formula & space group & system & functional & remark & result \\
\hline
IrB & Cmcm & - & r2SCAN meta-GGA & - & (1/ρ)(dρ/dT) at 300 K 0.40 % per K; 77 K resistivity 1.8 μΩ·cm; 8 nm wire resistivity at 300 K along the best of three axes 23 μΩ·cm; current-weighted carrier mean free path ℓ (300 K) 33 nm; Drude relaxation time at 300 K 34 fs; carrier thermal conductivity at 300 K according to the Wiedemann–Franz law 68 W/(m K) \\
Cu$_2$HgS$_3$SiTe & No. 8 & - & r2SCAN meta-GGA & signs depend on the cell's orientation & piezoelectric strain tensor component d$_{11}$ 0.1 pC/N; piezoelectric strain tensor component d$_{12}$ 0.3 pC/N; piezoelectric strain tensor component d$_{13}$ -2.0 pC/N; piezoelectric strain tensor component d$_{15}$ 9.2 pC/N; piezoelectric strain tensor component d$_{24}$ -23.7 pC/N; piezoelectric strain tensor component d$_{26}$ -2.2 pC/N \\
GePtSe & No. 29 & - & r2SCAN meta-GGA & signs depend on the cell's orientation & nonlinear optical coefficient d$_{33}$ 115 pm/V; nonlinear optical coefficient d$_{31}$ -35.9 pm/V; nonlinear optical coefficient d$_{32}$ 16.5 pm/V \\
AlNO$_2$Zn$_2$ & No. 36 & temperature: 300 K & r2SCAN meta-GGA & - & frequency at 50% cumulative lattice thermal conductivity 67 1/cm; frequency at 90% cumulative lattice thermal conductivity 123 1/cm \\
O$_8$RhRuSr$_2$ & No. 1 & - & r2SCAN and HSE06 & signs depend on the cell's orientation & e$_{11}$ 0.26 C/m2; e$_{12}$ -0.47 C/m2; e$_{13}$ 0.14 C/m2; e$_{14}$ -0.30 C/m2; e$_{15}$ -0.13 C/m2; e$_{16}$ -0.01 C/m2 \\
Ag$_2$FeInO$_4$ & No. 164 & - & r2SCAN+U & - & single-axis rms displacement u$_{rms}$ (Ag, 0 K) 0.044 Å; single-axis rms displacement u$_{rms}$ (Fe, 0 K) 0.042 Å; single-axis rms displacement u$_{rms}$ (In, 0 K) 0.033 Å; single-axis rms displacement u$_{rms}$ (O, 0 K) 0.054 Å \\
S$_5$Sr$_2$ZnZr & No. 36 & temperature: 300 K & r2SCAN meta-GGA & - & frequency at 50% cumulative lattice thermal conductivity 42 1/cm; frequency at 90% cumulative lattice thermal conductivity 143 1/cm \\
cubic O$_8$Ti$_3$Zn$_2$ & - & - & r2SCAN meta-GGA & - & averaged Zn self-IFC 169 N/m; averaged Ti self-IFC 352 N/m; averaged O self-IFC 225 N/m \\
Li2ReO3 & R-3c & - & r2SCAN meta-GGA & - & spontaneous polarization 0.0 μC/cm2 \\
Cl$_6$MnRb$_2$ & No. 225 & - & r2SCAN+U+rVV10 & - & average Rb vibrational frequency ω$_{av}$ 71 1/cm; average Mn vibrational frequency ω$_{av}$ 256 1/cm; average Cl vibrational frequency ω$_{av}$ 170 1/cm \\
WMo3Te4S4 & P-6m2 & - & r2SCAN+rVV10 & - & average W vibrational frequency ω$_{av}$ 155 1/cm; average Mo vibrational frequency ω$_{av}$ 215 1/cm; average Te vibrational frequency ω$_{av}$ 145 1/cm; average S vibrational frequency ω$_{av}$ 303 1/cm \\
Ba5Ta2O10 & Cmc21 & - & r2SCAN meta-GGA & - & average volume per atom 17.2 A^3/atom \\